Computed values

compound & space group & method & calculated smallest direct gap [eV] \\
\hline
Mn$_3$B$_7$O$_{13}$F & R3c, #161 & hybrid DFT (HSE06) & 5.34 \\
libethenite-type Co$_2$(PO$_4$)(OH) & - & hybrid DFT (HSE06) & 4.34 \\